Q: What does hybrid DFT (HSE06) give for substitutional Ge on the La site next to substitutional Y on the La site in hexagonal La₂O₃ (#164) (charge 0, spin 1/2, about Cs symmetry, nucleus: Ge with 4 O at 1.88 to 1.93 Å, part of the defect and with the most spin) (remark: this charge is never the stable one)?
A: The ⁷³Ge NQCC (eQV_zz/h) is 25.3 MHz, the nuclear quadrupole coupling asymmetry η is 0.23, the Voronoi spin population of the atom is 0.440 electrons, the integrated s spin density inside the atomic PAW sphere is 0.195 electrons, the p contribution to the site's PAW-sphere spin magnetisation is 0.086 electrons and the d-projected spin magnetization within the atom's PAW sphere is 0.009 electrons.

Q: What does hybrid DFT (HSE06) give for B on Al's site next to Ge on Al's site in wurtzite AlN (P63mc) (charge 0, spin 1/2, about C1 symmetry, nucleus: Ge with 4 N at 1.95 to 2.08 Å, part of the defect and with the most spin) (remark: this charge is never the stable one)?
A: The ⁷³Ge NQCC (eQV_zz/h) is 26.9 MHz, the nuclear quadrupole coupling asymmetry η is 0.10, the Voronoi spin population of the atom is 0.292 electrons, the integrated s spin density inside the atomic PAW sphere is 0.152 electrons, the p contribution to the site's PAW-sphere spin magnetisation is 0.049 electrons and the d-projected spin magnetization within the atom's PAW sphere is 0.011 electrons.

Q: What does r2SCAN on HSE06 geometries give for a vacancy of Ge next to interstitial H in alpha-quartz GeO2 (P3121) (charge 0, spin 1/2, about C1 symmetry, nucleus: Ge with 4 O at 1.73 to 1.78 Å, 1.78 Å from the atom with the most spin)?
A: The ⁷³Ge NQCC (eQV_zz/h) is -8.92 MHz and the Voronoi spin population of the atom is -0.009 electrons.

Q: What does r2SCAN on HSE06 geometries give for substitutional Ga on the Al site next to substitutional Ge on the Al site in α-Al₂O₃ (charge 0, spin 1/2, about C3 symmetry, nucleus: Ge with 6 O at 1.97 to 2.12 Å, part of the defect and with the most spin) (remark: this charge is never the stable one)?
A: The ⁷³Ge NQCC (eQV_zz/h) is -11.5 MHz and the Voronoi spin population of the atom is 0.390 electrons.

Q: What does hybrid DFT (HSE06) give for substitutional Ge on the Y site next to interstitial O in cubic Y₂O₃ (#206) (charge 0, spin 1/2, on the Y site with 6 O at a mean 2.28 Å, about C1 symmetry, nucleus: Ge with 4 O at 1.75 to 1.81 Å, part of the defect, 3.83 Å from the atom with the most spin) (remark: this charge is never the stable one)?
A: The ⁷³Ge NQCC (eQV_zz/h) is 31.3 MHz, the nuclear quadrupole coupling asymmetry η is 0.34, the Voronoi spin population of the atom is 0.010 electrons, the integrated s spin density inside the atomic PAW sphere is 0.004 electrons, the p contribution to the site's PAW-sphere spin magnetisation is 0.008 electrons and the d-projected spin magnetization within the atom's PAW sphere is 0.002 electrons.

Q: What does r2SCAN on HSE06 geometries give for substitutional Fe on the Ga site next to substitutional Ge on the Ga site in β-Ga₂O₃ (#12) (charge +1, spin 5/2, on the Ga site with 4 O at a mean 1.84 Å and the Ga site with 6 O at a mean 2.00 Å, about C1 symmetry, nucleus: Ge with 4 O at 1.75 to 1.77 Å, part of the defect, 3.51 Å from the atom with the most spin) (remark: the sign means little, as η is near 1)?
A: The ⁷³Ge NQCC (eQV_zz/h) is 18.8 MHz.

Q: What does r2SCAN on HSE06 geometries give for substitutional Ge on the Zr site next to substitutional Si on the Zr site in m-ZrO₂ (charge +1, spin 1/2, about C1 symmetry, nucleus: Ge with 5 O at 1.80 to 1.93 Å, part of the defect, 4.77 Å from the atom with the most spin)?
A: The ⁷³Ge NQCC (eQV_zz/h) is -21.7 MHz and the Voronoi spin population of the atom is 0.000 electrons.

Q: What does r2SCAN on HSE06 geometries give for substitutional B on the Si site next to substitutional Ge on the Si site in 4H-SiC (4H polytype, charge 0, spin 1/2, on the hexagonal site of Si and the hexagonal site of Si, about C1 symmetry, nucleus: Ge with 4 C at 1.96 to 1.98 Å, part of the defect, 3.66 Å from the atom with the most spin)?
A: The ⁷³Ge NQCC (eQV_zz/h) is -4.64 MHz and the Voronoi spin population of the atom is 0.000 electrons.